Calculated properties

Task: estimate the r²SCAN result for tetragonal (P42/nmc) ZrO2 with C on 1.56% of the anion sites and compensating vacancies on 1.56% of the O sites (stress-free, Zr32CO62 cell) (remark: the same calculation in r2SCAN+rVV10 missed its lab check).
Answer: mean static permittivity (at fixed strain) 51.9, lowest principal static permittivity (at fixed strain) 19.3, middle principal static permittivity (at fixed strain) 66.7 and highest principal static permittivity (at fixed strain) 69.7

Task: estimate the r²SCAN result for an unsupported (101) film with a thickness of 1.12 nm, made of tetragonal copper dialuminide (I4/mcm, tetragonal) (18 atomic layers, both faces Al-terminated and cut 0.34 Å above the next Cu layer, with 4.3 Cl atoms/nm² adsorbed in an ordered layer on the top face).
Answer: height of Cl above the film's highest atom 1.85 Å, shortest distance from adsorbed Cl to Al 2.18 Å and shortest distance from adsorbed Cl to Cu 2.50 Å

Task: estimate the LC-ωPBE-D3(BJ)/SMD//B3LYP-D4 result for the aqueous cleavage of the Si-O bond of Si-OH at a corner of the cube Si8O12, whose other corners bear H (a cluster model of SiO2) by HF (3 further explicit waters, etchant at 1 mol/L, an alternative to the lowest path found, associative path) (remark: this method missed its lab check).
Answer: Gibbs energy barrier at 25 °C (largest rise from the reactants or any minimum reached first) 65.6 kJ/mol

Q: What does RPBE//r²SCAN+rVV10 give for the reaction HCl(g) → HCl(surface, split or whole) on AlN(0001) with 75% of the surface Al atoms terminated by NH2 and 25% by NH3, after adsorption of 1.0 HCl/nm² (1.00 nm² cell) (remark: not checked against measurements; a rebuilt layer, which a real surface needn't reach; the polar slab has an unscreened field)?
A: The mean reaction energy (from zero up to this coverage) is -1.26 eV.

Task: estimate the HSE06 result for an O vacancy in amorphous In2O3 (in cells of 150 atoms) (Fermi level at the conduction band minimum, against ½O2) (remark: a learned potential made the glass; not checked against measurements; some of its traps are shallow in r2SCAN, and may ionise in a larger cell).
Answer: standard deviation over sites of the formation energy (charge 0) 0.45 eV

Task: estimate the ωB97X-D3(BJ) result for the gas-phase proton-transfer reaction GeClI3 + HI → GeI4 + HCl.
Answer: Ge-Cl distance (reacting bond in the first reactant) 2.13 Å, Ge-Cl Mayer bond order (reacting bond in the first reactant) 1.07, Hirshfeld charge on the Ge in the first reactant 0.26 e, H-I distance (reacting bond in the second reactant) 1.61 Å and H-I Mayer bond order (reacting bond in the second reactant) 0.99

Task: estimate the r²SCAN+rVV10 result for the band of the O-H stretch of weakly hydrogen-bonded OH bonded to Si (the lower in wavenumber of 2 such; one mode per cell) at the reacting site before the step O-H* + RuCp2 → O-Ru(C5H5)* + CpH on α-cristobalite SiO2(101) with 4.9 single silanols per nm² (1.6 nm² cell).
Answer: mean length of the stretching bonds 0.968 Å, Cartesian force constant between the bond's two atoms (along the bond) 47.1 eV/Å² and hydrogen-bond length from H to O 2.30 Å

Q: What does RPBE give for a single Ge adatom on Rh(110) (remark: not checked against measurements)?
A: The adsorption energy from the free atom (negative if bound) is -5.140 eV.

Q: What does RPBE ΔSCF on r²SCAN+rVV10 geometries give for a C atom (in C6H18HfN3; bonded to 3 H and N; one of 6 alike) of the adsorbed product of the step Hf(NMe2)4 → Hf(NMe2)3* + NMe2* on clean Pt(111) surface (coverage 0.94 per nm²) (remark: not checked against measurements; the program warned about the relaxation's electronic state; the product may have lower forms; the hole is probably overscreened in this small cell; a charge-transfer final state, so the main line may lie higher)?
A: The core-level C 1s binding-energy shift (relative to C bonded to 3 H and N in gaseous Hf(NMe2)4, a mean over 8 such atoms, after adding the adsorbate-free surface's work function) is 0.39 eV.

Q: What does HSE06 on r²SCAN geometries give for an In atom (neighbours O at 2.06, 2.08, 2.09, 2.13 and 2.18 Å; nearest metal Ga at 3.00 Å; 5.25 Å from the defect) at an O vacancy holding one H (charge 0; as H on metal; the missing O was bonded to 1 In and 2 Ga; nearest metals Ga at 1.8 Å, In at 2.1 Å, Ga at 2.8 Å, In at 3.5 Å and Ga at 3.7 Å) in amorphous In-Ga oxide (In:Ga = 1:1) (remark: a learned potential made the glass; it may ionize in a larger cell; this form is never the stable one in HSE06)?
A: The net s spin on the atom (in its PAW sphere) is 0.003 electrons, the net p spin on the atom (in its PAW sphere) is 0.001 electrons and the net d spin on the atom (in its PAW sphere) is 0.001 electrons.

Q: What does PBE0-D3(BJ)/SMD//B3LYP-D4 give for the aqueous cleavage of the Si-O bond of Si(OSiH3)(OH)F-OSiH3 (a cluster model of SiO2) by H2PO4⁻ (3 further explicit waters, etchant at 1 mol/L, associative path) (remark: this method missed its lab check)?
A: The Gibbs energy barrier at 25 °C (largest rise from the reactants or any minimum reached first) is 37.2 kJ/mol and the log10 of the Eyring rate per bond in s⁻¹ (25 °C, 1 mol/L of etchant) is 6.3.

Q: What does LDA give for single-layer α-In2Se3-structured Al2S2Se with atomic planes S/Al/Se/Al/S from the bottom up (in a form with sixfold metals and the middle anion centred (AbCaB), on its own relaxed lattice) (remark: not checked against measurements)?
A: The energy relative to the polar form is -97.00 meV per 5-atom cell.

Q: What does HISS give for a phosphorus-on-carbon substitution next to a phosphorus-on-silicon substitution in 4H-silicon carbide (on the hexagonal site of C and the quasi-cubic site of Si, net spin 0 μB at charge +2 and 1 μB at charge +1) (remark: one charge is never the lowest (negative U); the pair isn't bound at some charges; from an extrapolated curve; such barriers missed their lab check, and real ones can be far lower)?
A: The classical capture barrier from the configuration-coordinate curves (electron capture at charge +2) is 0.05 eV, the Marcus capture barrier (electron capture at charge +2) is 0.00 eV and the Marcus capture barrier (hole capture at charge +1) is 1.76 eV.

Q: What does r²SCAN+rVV10 give for a coherent, periodic (111) multilayer of perovskite-phase BaTiO3 and BaSnO3 (3 and 1 cation planes in turn, stress-free, space group C2, pseudocubic axes a ≤ b ≤ c) (remark: not checked against measurements; functionals disagree on whether it's polar; the cell is polar, so this may be a frozen ferroelectric's response)?
A: The ionic polarization from formal charges is 10.5 μC/cm².

Q: What does rev-vdW-DF2 with HSE06 band edges give for the boron interstitial in cubic MgZn7Se8 (F-43m, cubic) (an ordered alloy, with the pure elements as reservoirs) (remark: a lower state may be missing; not checked against measurements)?
A: The formation energy with Fermi level in mid gap is 3.65 eV and the most stable charge with Fermi level in mid gap is 1 e.

Q: What does r²SCAN on HSE06 geometries give for a nitrogen-on-oxygen substitution next to a tungsten-on-hafnium substitution in HZO (Pc, monoclinic) (polar orthorhombic phase, Hf and Zr in alternate (001) planes, charge 0, spin 1/2, on the O site with 2 Hf and 1 Zr at a mean 2.11 Å, about C1 symmetry, nucleus: W with 1 N at 1.77 Å and 5 O at 1.99 to 2.30 Å, part of the defect and with the most spin) (remark: transition-metal guests' couplings missed their lab check; the orbital term is left out, and may be large; the isotropic part lacks core polarization; in a test radical the isotropic part was over 25% off the all-electron value)?
A: The axial ¹⁸³W hyperfine coupling b (A∥ = a + 2b) is -30.8 MHz.

Q: What does r²SCAN+rVV10 give for a top Al atom (originally bonded to 5 F) carrying 1 PEt3 on α-AlF3(01-12) at its fivefold site (1.92 nm² cell)?
A: The Bader charge of the Al atom is 2.60 e, the total Bader charge of the ligands is 0.15 e, the outward displacement of the Al atom is 0.32 Å, the length of the Al atom's shortest bond to the surface is 1.80 Å and the number of the Al atom's remaining bonds to the surface is 5.

Q: What does r²SCAN give for H interstitial in amorphous In-Hf-O (In:Hf = 5:1) (charge +1, as a hydroxyl whose O is bonded to In at 2.19 Å, In at 2.20 Å, In at 2.38 Å, with the next O 2.36 Å from H) (remark: a learned potential made the glass; this method's wavenumbers just missed their lab check)?
A: The harmonic O-H stretch wavenumber is 3718 cm-1, the O-H bond length is 0.966 Å and the Bader charge of H is 0.56 e.

Task: estimate the harmonic transition-state theory on r²SCAN+rVV10//rev-vdW-DF2 result for the reaction NiCl* + H* → Ni* + HCl* on Ni/Si-terminated NiSi(010) (axes b < a < c) (remark: the same calculation in rev-vdW-DF2 missed its lab check on barriers; the surface itself rearranges).
Answer: log10 of the forward rate constant in s⁻¹ (200 °C, per site at unit coverages) -4.6, log10 of the forward rate constant in s⁻¹ (300 °C, per site at unit coverages) -1.4, log10 of the forward rate constant in s⁻¹ (400 °C, per site at unit coverages) 0.9 and log10 of the backward rate constant in s⁻¹ (300 °C, per site at unit coverages) 11.3

Task: estimate the r²SCAN+rVV10 result for a Pca2_1 ZrO2 (100) slab in vacuum (6 cation layers) (polar axis c, 1×2 cell, bare, doped with 1 Y for Zr and 1 interstitial H per 51 Å² cell, dopants in the outermost cation layer) (remark: not checked against measurements; the doped film is only metastable).
Answer: mean change on doping in the bond vectors of cation layer 1 (counted from the face near the dopants) 0.17 Å, mean change on doping in the bond vectors of cation layer 2 (counted from the face near the dopants) 0.07 Å, mean change on doping in the bond vectors of cation layer 3 (counted from the face near the dopants) 0.02 Å, mean change on doping in the bond vectors of cation layer 4 (counted from the face near the dopants) 0.01 Å, mean change on doping in the bond vectors of cation layer 5 (counted from the face near the dopants) 0.01 Å and mean change on doping in the bond vectors of cation layer 6 (counted from the face near the dopants) 0.00 Å

Q: What does HSE06 on r²SCAN+rVV10 geometries give for a bilayer of GaSe-type GaInSe2 (Se-In-Ga-Se from the bottom) on SnSe2 in AbC AccA stacking (sites lettered from the bottom, anions in capitals, strained to a common lattice) (remark: not checked against measurements)?
A: The calculated band gap is 1.36 eV.

Q: What does r²SCAN give for a Zn atom (bonded to 4 O; 3.17 Å from the defect) at interstitial H (charge +1; as a hydroxyl; nearest metals Zn at 2.5 Å, In at 2.6 Å, In at 2.6 Å, In at 3.0 Å and Zn at 3.2 Å) in amorphous indium-zinc oxide (5:1 In:Zn) (remark: such values missed their lab check; a learned potential made the glass)?
A: The quadrupole coupling C_Q of ⁶⁷Zn is -21.7 MHz and the field-gradient asymmetry η is 0.60.

Q: What does PBEsol ΔSCF on r²SCAN+rVV10 geometries give for an F atom (bonded to 2 Ga of the surface; one of 3 alike) of reacted NF3 (split into NO (with O from the slab, with no bond to the surface) and 3 × F (on Ga)) on pristine (010) facet of β-phase Ga2O3 (coverage 0.73 per nm²) (remark: its lab check passed, but had no case like this; the surface is metastable, as it has a lower form; other products may be lower)?
A: The core-level F 1s binding energy (from the vacuum level of the adsorbate-free surface, calibrated to one measured line) is 691.04 eV.

Q: What does r²SCAN give for S_Si + H near the SiO2/Si(001) interface (4.0 Å into the Si from interface 1) (remark: one site in one model; not checked against measurements)?
A: The binding energy (positive if bound) relative to a free H atom (charge +1 before and after) is 2.90 eV, the binding energy (positive if bound) relative to a free H atom (charge 0 before and after) is 2.73 eV, the binding energy (positive if bound) relative to a free H atom (Fermi level at the VBM of Si) is 2.90 eV, the binding energy (positive if bound) relative to a free H atom (Fermi level at mid-gap of Si) is 2.90 eV and the binding energy (positive if bound) relative to a free H atom (Fermi level at the CBM of Si) is 2.81 eV.

Task: estimate the PBEsol ΔSCF on r²SCAN+rVV10 geometries result for a Si atom (bonded to 3 H and N) of intact adsorbed trisilylamine on (0001) face of wurtzite-structure ZnO after hydroxylation, carrying 5.6 OH bridges per nm² (coverage 0.92 per nm²) (remark: not checked against measurements; the slab has an unscreened polarization field; at best metastable, as a reacted form is lower; a bond of the surface opens).
Answer: core-level Si 2p3/2 binding-energy shift (relative to Si bonded to 3 H and N in gaseous SiH3(NSi2H6)) -3.00 eV

Q: What does r²SCAN give for polar o-Hf0.75Zr0.25O2 with 3.12% of the cations replaced by Ba and 1.56% of the O sites left vacant as compensation (stress-free, one quasi-random Hf23Zr8BaO63 cell, uniform polarization reversal with the polar and spacer layers swapping roles) (remark: not checked against measurements; another path to the same state is lower)?
A: The switching barrier is 70.4 meV per formula unit.

Q: What does r²SCAN give for an O atom (bonded to 2 In and 2 Zn; 3.07 Å from the defect) at an O vacancy holding one H (charge -1; as H on metal; the missing O was bonded to 1 In and 3 Zn; nearest metals Zn at 1.8 Å, Zn at 2.0 Å, Zn at 2.2 Å, In at 2.7 Å and Zn at 3.0 Å) in amorphous indium-zinc oxide (1:5 In:Zn) (remark: such values missed their lab check; a learned potential made the glass; it may ionize in a larger cell; metals trap two of the electrons, and in HSE06 such forms are almost never as stable as charge +1; includes a lasting rearrangement of the glass)?
A: The quadrupole coupling C_Q of ¹⁷O is 2.12 MHz and the field-gradient asymmetry η is 0.32.

Task: estimate the binary-encounter-Bethe (BEB) theory on G0W0 levels//ωB97X-D3(BJ) result for gaseous TeOCl (name: chlorooxotellurium) (remark: not checked against measurements).
Answer: total electron-impact ionization cross section at 10 eV 0.0718 Å², total electron-impact ionization cross section at 12 eV 0.368 Å², total electron-impact ionization cross section at 15 eV 1.64 Å², total electron-impact ionization cross section at 20 eV 3.91 Å², total electron-impact ionization cross section at 30 eV 6.90 Å² and total electron-impact ionization cross section at 50 eV 9.24 Å²

Task: estimate the r²SCAN+rVV10 result for Cl/Al(100) (single adatom) (remark: not checked against measurements).
Answer: adsorption energy from the free atom (negative if bound) -3.513 eV

Task: estimate the HSE06 result for a regular Si-O bond near the interface of orthorhombic Hf0.5Zr0.5O2(100) on amorphous SiO2 (0.6 Å into the amorphous SiO2 from interface 1, total charge 0, reaction: among the atoms of Si-O + NH3, a step that breaks Hf-O, Hf-O and N-H and forms Hf-O and O-H) (remark: one path at one site in one model; a more direct path may be much lower; not checked against measurements).
Answer: forward barrier 2.72 eV and reverse barrier 0.25 eV

Q: What does r²SCAN give for Mg on Al's site next to a vacancy of O in θ-Al2O3 (C2/m) (in its lowest form at each charge) (remark: not checked against measurements)?
A: The relaxation volume (charge +1, Fermi level at the valence band top) is 5.2 Å³, the relaxation volume (charge +1, Fermi level at the conduction band bottom) is 12.4 Å³, the slope of the formation energy with tensile biaxial strain in the (001) plane (charge +1, Fermi level at the valence band top) is -20 meV/% and the slope of the formation energy with tensile strain under uniaxial stress along [100] (charge +1, Fermi level at the valence band top) is 4 meV/%.

Task: estimate the RPBE//rev-vdW-DF2 result for the reaction Ir(CO)2* → Ir(CO)* + CO* on Si-terminated IrSi(011) (axes b < a < c) precovered with 15.3 Si per nm² (1.57 nm² cell) (remark: this method puts whole depositions too far uphill; the surface itself rearranges; the layer rearranges into a lower form than its reference; an adsorbed state may be short-lived; the layer is metastable).
Answer: reaction energy (each species adsorbed separately) 0.73 eV